Calculations on the transition state of the gas-phase protolysis Ru(CH3)Cp(CO)2 + HCOOH → Ru(HCOO)Cp(CO)2 + CH4 (step 1 of 2 along the singlet reaction coordinate) with ωB97X-D3(BJ) yield a magnitude of the imaginary frequency of 781 cm-1, a Ru-H distance (additional bond between the two reactants) of 1.98 Å, a Ru-H Mayer bond order (additional bond between the two reactants) of 0.17 and a total Hirshfeld charge on the first reactant's atoms of 0.48 e.